Within a mean-field microkinetic model on r²SCAN+rVV10//rev-vdW-DF2 (worse than guessing on published processes), thermal Ru ALD on Ru(0001) using Ru(C6H6)(chd) followed by N2H4 (doses: 10 Pa for 2 s then 100 Pa for 10 s, with 5 s purges, chd: 1,3-cyclohexadiene) (remark: this model missed its lab check; the model has no sink for the precursor's carbon, so any that stays limits growth; near this end, growth that counts as self-limited may still rise with the dose) is found to have a minimum temperature of the ALD window, scanned from 50 to 400 °C of 400 °C.
Within a mean-field microkinetic model on rev-vdW-DF2 (worse than guessing on published processes), thermal ALD of Rh on Rh(111) from RhCp(CO)2, then O2 (doses: 10 Pa for 2 s then 100 Pa for 10 s, with 5 s purges) (remark: this model missed its lab check; the model has no sink for the precursor's carbon, so any that stays limits growth; rests on which adsorbates are assumed to crowd each other; the precursor may go on decomposing, so the real window may end far lower; the film may be impure) is found to have a minimum temperature of the ALD window, scanned from 50 to 400 °C of 150 °C.